ZrNBr [R-3m] / r2SCAN+rVV10 / magnitude of e²qQ/h at the N site: 0.417 MHz / maximum nitrogen nuclear quadrupole resonance (NQR) frequency: 0.312 MHz / EFG tensor eigenvalue V_zz for Br: 7.67 ×10²¹ V/m² / EFG asymmetry (Br): 0.00 / magnitude of e²qQ/h at the Br site: 57.2 MHz / maximum bromine nuclear quadrupole resonance (NQR) frequency: 28.6 MHz
CeEuP2 [R-3m] / r2SCAN+rVV10 / abs. cross section per particle volume (small sphere in water, 400–700 nm): 17 μm²/μm³ / abs. cross section per particle volume (small sphere in water, 700–1350 nm): 4.5 μm²/μm³
La2 Pu1 Rb3 Se6 [C2/m] / r2SCAN+rVV10 shifted to the HSE06 gap / calculated absorption onset relative to the band gap: 0.60 eV / E_onset (direct absorption, α = 10/μm): 4.13 eV / direct optical absorption coefficient α at λ = 589 nm: 0.00 per μm / maximum theoretical PV efficiency for a 0.5-micrometer-thick absorber (direct absorption only): 2.3 %
Sr2RhGa6 [P-3m1] / r²SCAN / n(Rh 4d) per atom summed over filled states: 8.4 / occupied Rh 4d band centre relative to E_F: -2.50 eV / n(Ga 4s) per atom summed over filled states: 1.2 / occupied Ga 4s band centre relative to E_F: -6.11 eV / n(Ga 4p) per atom summed over filled states: 2.2 / occupied Ga 4p band centre relative to E_F: -3.00 eV
Ag2CuTeS4 [I-4] / r²SCAN / unscreened free-electron (Drude) plasma energy: 1.79 eV / minimum unscreened plasma energy over polarizations: 1.48 eV / lowest plasmon excitation energy: 15.05 eV / solar-weighted absorptance of an optically thick sample: 66 % / visible light transmission (VLT) through a 10 nm film: 37 % / bandwidth of hyperbolic dispersion: 0.00 eV
Ca3Au2As [P-3m1] / r²SCAN / ω_p: 3.80 eV / r.m.s. Fermi speed: 5.81 ×10⁵ m/s / λ × ρ_0: 21.7 ×10⁻¹⁶ Ω m² / minimum plasma frequency: 3.65 eV / max. plasma freq.: 3.87 eV / resistivity × MFP along the best axis: 21.0 ×10⁻¹⁶ Ω m²
Mn1 Sb1 Te4 [C2/m] / r2SCAN+rVV10 / size of the spin moment per manganese atom with spin-orbit interaction included: 3.74 Bohr magnetons / size of the spin moment per tellurium atom with spin-orbit interaction included: 0.13 Bohr magnetons / total spin mag. moment incl. SO coupling: 3.04 μB per formula unit
F8 Ge2 Zr1 [C2/m] / r2SCAN+rVV10 shifted to the HSE06 gap / long-wavelength refractive index: 1.65 / high-frequency dielectric constant: 2.71 / optical constant n at 589 nm: 1.67 / birefringence Δn at long wavelengths: 0.052 / refractive-index anisotropy at 589 nm: 0.058 / Abbe number (ν_d): 38
C15 Laves phase BaPd2 [Fd-3m] / r²SCAN / elastic stiffness C11: 104 GPa / elastic stiffness C12: 70.6 GPa / elastic stiffness C44: 35.6 GPa
BaInBi2 [P4/mmm] / r2SCAN+rVV10 / DOS at E_F with SOC: 0.34 per eV per atom
In7 Ni4 Y3 [C2/m] / r²SCAN / n(In 5p) per atom summed over filled states: 2.3 / occupied In 5p band centre relative to E_F: -3.04 eV
K3 Ni1 O6 Pd2 [C2/m] / r2SCAN+U / n(K 3p) per atom summed over filled states: 5.9 / VBM-referenced center of mass of the occupied K 3p partial DOS: -14.39 eV / n(Ni 3d) per atom summed over filled states: 8.2 / VBM-referenced center of mass of the occupied Ni 3d partial DOS: -3.97 eV / n(Pd 4d) per atom summed over filled states: 8.1 / VBM-referenced center of mass of the occupied Pd 4d partial DOS: -4.32 eV